{"compound": "Ti3NiPt2GaAl2", "space_group": "Amm2", "method": "r²SCAN", "magnetisation [T]": 0.038, "spin polarisation at Fermi level [%]": 50}
{"compound": "Ag5MgCl12", "space_group": "C2/m", "method": "r²SCAN+rVV10", "magnetisation [T]": 0.028}
{"compound": "CeSc(BO3)2", "space_group": "R-3", "method": "r²SCAN+U", "magnetisation [T]": 0.10}
{"compound": "Sr5Fe3W2O15", "space_group": "I4/m", "method": "r²SCAN+U", "magnetisation [T]": 0.34, "spin polarisation at Fermi level [%]": -100}
{"compound": "K5Ti3F14", "space_group": "P4/mnc", "method": "r²SCAN+U", "magnetisation [T]": 0.10}
{"compound": "Cs2UCl4F2", "space_group": "P-1", "method": "r²SCAN+U", "magnetisation [T]": 0.085}
{"compound": "CeHg2In3Cl6", "space_group": "C2/m", "method": "r²SCAN+U", "magnetisation [T]": 0.029}
{"compound": "YMnFeO5", "space_group": "Pbam", "method": "r²SCAN+U", "magnetisation [T]": 0.26}